Simulation summary

La2MgRh4Sb3 (P-4m2)
functional: r²SCAN
per-atom electron population of the occupied Sb(5s) states: 1.5
occupied Sb 5s band center relative to the Fermi level: -10.32 eV
per-atom electron population of the occupied Sb(5p) states: 3.4
occupied Sb 5p band center relative to the Fermi level: -3.85 eV

Ba3PdAu (Amm2)
functional: r²SCAN
per-atom electron population of the occupied Ba(5p) states: 6.0
occupied Ba 5p band center relative to the Fermi level: -14.32 eV
per-atom electron population of the occupied Pd(4d) states: 9.7
occupied Pd 4d band center relative to the Fermi level: -2.92 eV
per-atom electron population of the occupied Au(5d) states: 9.9
occupied Au 5d band center relative to the Fermi level: -4.48 eV

Ca2GeIr2Si (No. 99)
functional: r²SCAN
per-atom electron population of the occupied Ir(5d) states: 8.2
occupied Ir 5d band center relative to the Fermi level: -3.41 eV
per-atom electron population of the occupied Ge(4s) states: 1.6
occupied Ge 4s band center relative to the Fermi level: -9.37 eV
per-atom electron population of the occupied Ge(4p) states: 3.4
occupied Ge 4p band center relative to the Fermi level: -3.58 eV

ordered PbBr1.5Cl0.5 (No. 156)
functional: r²SCAN+rVV10
per-atom electron population of the occupied Pb(6s) states: 2.0
barycentre of the filled part of the Pb 6s band referenced to the valence band edge Ev: -6.30 eV
per-atom electron population of the occupied Pb(6p) states: 1.3
per-atom electron population of the occupied Br(4p) states: 5.4
barycentre of the filled part of the Br 4p band referenced to the valence band edge Ev: -1.59 eV
per-atom electron population of the occupied Cl(3p) states: 5.5

lanthanum rhodium gallium antimonide LaRh2GaSb (No. 129)
functional: r²SCAN
per-atom electron population of the occupied La(5d) states: 2.1
occupied La 5d band center relative to the Fermi level: -2.52 eV
per-atom electron population of the occupied La(4f) states: 0.2
occupied La 4f band center relative to the Fermi level: -1.80 eV
per-atom electron population of the occupied Rh(4d) states: 8.4
occupied Rh 4d band center relative to the Fermi level: -2.59 eV

BeCaFNaO6Si2 (No. 19)
functional: r²SCAN
per-atom electron population of the occupied Si(3p) states: 0.9
barycentre of the filled part of the Si 3p band referenced to the valence band edge Ev: -4.04 eV
per-atom electron population of the occupied O(2p) states: 5.2
barycentre of the filled part of the O 2p band referenced to the valence band edge Ev: -2.26 eV
per-atom electron population of the occupied F(2p) states: 5.7
barycentre of the filled part of the F 2p band referenced to the valence band edge Ev: -2.98 eV

La2In3Si (Pmm2)
functional: r²SCAN
per-atom electron population of the occupied In(5p) states: 2.2
occupied In 5p band center relative to the Fermi level: -2.59 eV
per-atom electron population of the occupied Si(3p) states: 2.9
occupied Si 3p band center relative to the Fermi level: -2.85 eV

copper palladium telluride CuPd5Te8 (No. 216)
functional: r²SCAN+rVV10
per-atom electron population of the occupied Te(5p) states: 4.2
occupied Te 5p band center relative to the Fermi level: -3.52 eV

Pu-Pd-Ga compound PuPdGa (No. 194)
functional: r²SCAN
per-atom electron population of the occupied Pu(6d) states: 2.4
occupied Pu 6d band center relative to the Fermi level: -2.93 eV
per-atom electron population of the occupied Pu(5f) states: 5.4
occupied Pu 5f band center relative to the Fermi level: -1.05 eV
per-atom electron population of the occupied Pd(4d) states: 9.1
occupied Pd 4d band center relative to the Fermi level: -3.40 eV

Cs3Ac2ScS6 (C2/m)
functional: r²SCAN+rVV10
per-atom electron population of the occupied S(3p) states: 4.9
barycentre of the filled part of the S 3p band referenced to the valence band edge Ev: -1.04 eV

Cl4OOsTl (No. 12)
functional: r²SCAN+rVV10
per-atom electron population of the occupied O(2p) states: 4.7
barycentre of the filled part of the O 2p band referenced to the valence band edge Ev: -4.92 eV
per-atom electron population of the occupied Cl(3p) states: 5.3
barycentre of the filled part of the Cl 3p band referenced to the valence band edge Ev: -3.08 eV

Ti2Ta4C3P3 (C2/c)
functional: r²SCAN
per-atom electron population of the occupied Ti(3d) states: 2.9
occupied Ti 3d band center relative to the Fermi level: -3.22 eV
per-atom electron population of the occupied Ta(5d) states: 3.9
per-atom electron population of the occupied C(2p) states: 3.3
occupied C 2p band center relative to the Fermi level: -4.72 eV
per-atom electron population of the occupied P(3p) states: 3.7

Fe3O4 (P2/m)
functional: r²SCAN+U
per-atom electron population of the occupied Fe(3d) states: 5.8
barycentre of the filled part of the Fe 3d band referenced to the valence band edge Ev: -6.04 eV
per-atom electron population of the occupied O(2p) states: 5.2
barycentre of the filled part of the O 2p band referenced to the valence band edge Ev: -4.69 eV

Ag2HF3 (P-1)
functional: r²SCAN
per-atom electron population of the occupied Ag(4d) states: 9.9
barycentre of the filled part of the Ag 4d band referenced to the valence band edge Ev: -1.42 eV
per-atom electron population of the occupied H(1s) states: 0.3
barycentre of the filled part of the H 1s band referenced to the valence band edge Ev: -8.10 eV
per-atom electron population of the occupied F(2p) states: 5.7
barycentre of the filled part of the F 2p band referenced to the valence band edge Ev: -4.15 eV

Ba-Mg-Au-Bi compound Ba2MgAu3Bi4 (No. 115)
functional: r²SCAN+rVV10
per-atom electron population of the occupied Ba(5p) states: 6.0
occupied Ba 5p band center relative to the Fermi level: -14.41 eV
per-atom electron population of the occupied Au(5d) states: 9.8
occupied Au 5d band center relative to the Fermi level: -4.82 eV
per-atom electron population of the occupied Bi(6s) states: 1.9
occupied Bi 6s band center relative to the Fermi level: -11.31 eV

barium calcium indium oxide Ba2CaIn2O6 (No. 139)
functional: r²SCAN
per-atom electron population of the occupied Ba(5p) states: 5.9
barycentre of the filled part of the Ba 5p band referenced to the valence band edge Ev: -11.33 eV
per-atom electron population of the occupied In(5s) states: 0.6
barycentre of the filled part of the In 5s band referenced to the valence band edge Ev: -5.14 eV
per-atom electron population of the occupied In(5p) states: 0.8
barycentre of the filled part of the In 5p band referenced to the valence band edge Ev: -3.05 eV

Cu-Au-In compound CuAu5In2 (No. 55)
functional: r²SCAN
per-atom electron population of the occupied In(5p) states: 2.4
occupied In 5p band center relative to the Fermi level: -4.30 eV

Ta2Pt3S8 (Pbam)
functional: r²SCAN
per-atom electron population of the occupied Pt(5d) states: 8.5
barycentre of the filled part of the Pt 5d band referenced to the valence band edge Ev: -3.42 eV
per-atom electron population of the occupied Ta(5d) states: 3.7
per-atom electron population of the occupied S(3p) states: 4.4
barycentre of the filled part of the S 3p band referenced to the valence band edge Ev: -3.35 eV

C6Cs2FeN6Na (No. 14)
functional: r²SCAN
per-atom electron population of the occupied Cs(5p) states: 6.0
barycentre of the filled part of the Cs 5p band referenced to the valence band edge Ev: -6.92 eV
per-atom electron population of the occupied Fe(3d) states: 6.6
barycentre of the filled part of the Fe 3d band referenced to the valence band edge Ev: -2.21 eV
per-atom electron population of the occupied C(2p) states: 2.5
barycentre of the filled part of the C 2p band referenced to the valence band edge Ev: -3.42 eV

C6H13CdNO9 (No. 4)
functional: r²SCAN+rVV10
per-atom electron population of the occupied N(2p) states: 4.2
barycentre of the filled part of the N 2p band referenced to the valence band edge Ev: -6.99 eV
per-atom electron population of the occupied H(1s) states: 0.5
barycentre of the filled part of the H 1s band referenced to the valence band edge Ev: -6.10 eV
per-atom electron population of the occupied Cd(4d) states: 10
barycentre of the filled part of the Cd 4d band referenced to the valence band edge Ev: -5.77 eV

Am6VO12 (R-3)
functional: r²SCAN
per-atom electron population of the occupied O(2p) states: 4.7
occupied O 2p band center relative to the Fermi level: -4.09 eV

Y3ScSb2 (Ibam)
functional: r²SCAN+rVV10
per-atom electron population of the occupied Sb(5p) states: 3.8
occupied Sb 5p band center relative to the Fermi level: -3.21 eV

AsNi2Se3 (No. 164)
functional: r²SCAN+rVV10
per-atom electron population of the occupied Se(4p) states: 4.3
occupied Se 4p band center relative to the Fermi level: -3.95 eV

cesium lanthanum uranium oxide Cs2LaU3O12 (No. 166)
functional: r²SCAN
per-atom electron population of the occupied Cs(5p) states: 6.0
occupied Cs 5p band center relative to the Fermi level: -6.91 eV
per-atom electron population of the occupied La(5d) states: 1.0
occupied La 5d band center relative to the Fermi level: -2.67 eV
per-atom electron population of the occupied La(4f) states: 0.2
occupied La 4f band center relative to the Fermi level: -1.70 eV